Simulation summary

Q: What does r²SCAN+rVV10 give for Y$_{6}$BiAs$_{3}$Se$_{2}$ (space group C2/m, No. 12)?
A: The bulk modulus is 79 GPa.

Task: estimate the r²SCAN+rVV10 result for NpS$_{3}$ (neptunium sulfide) (space group P2$_{1}$/m, No. 11).
Answer: bulk modulus 36 GPa

Q: What does r²SCAN give for VFeNiIr (space group Pmmm)?
A: The bulk modulus is 221 GPa.

Q: What does r²SCAN+U give for ZnNi$_{2}$WO$_{6}$ (zinc nickel tungsten oxide) (space group R3, No. 146)?
A: The bulk modulus is 124 GPa.

Task: estimate the r²SCAN+U+rVV10 result for C12H16I3KMnO15 (space group P1).
Answer: bulk modulus 22 GPa

Q: What does r²SCAN give for LaPd$_{2}$Si$_{2}$ (lanthanum palladium silicide) (space group I4/mmm, No. 139)?
A: The bulk modulus is 129 GPa.

Task: estimate the r²SCAN result for SrCu$_{3}$O$_{4}$ (strontium copper oxide) (space group Cmmm, No. 65).
Answer: bulk modulus 98 GPa

Q: What does r²SCAN give for NdAuSb (neodymium gold antimonide) (space group P6$_{3}$/mmc, No. 194)?
A: The bulk modulus is 76 GPa.